Within r²SCAN, ordered Hf₀.₅Ti₀.₅Si (Pmn2₁, orthorhombic) is found to have a C_abs/V of a small sphere in water (400–700 nm) of 15 μm²/μm³ and a C_abs/V of a small sphere in water (700–1350 nm) of 4.9 μm²/μm³.